1. Hf4AlSi4 (C2/m): r2SCAN ⟨q_Bader⟩(Hf) 1.36 e, ⟨q_Bader⟩(Al) 1.25 e, ⟨q_Bader⟩(Si) -1.68 e
2. In1 O1 Rb3 S2 (#12): r2SCAN+rVV10 ⟨q_Bader⟩(Rb) 0.81 e, ⟨q_Bader⟩(In) 1.44 e, ⟨q_Bader⟩(O) -1.33 e, ⟨q_Bader⟩(S) -1.26 e
3. La1 Mg10 Pd2 (#69): r2SCAN ⟨q_Bader⟩(La) 1.09 e, ⟨q_Bader⟩(Pd) -3.30 e
4. KNa3Au2Bi2 (Pm): r2SCAN+rVV10 ⟨q_Bader⟩(K) 0.73 e, ⟨q_Bader⟩(Na) 0.81 e, ⟨q_Bader⟩(Au) -0.68 e, ⟨q_Bader⟩(Bi) -0.90 e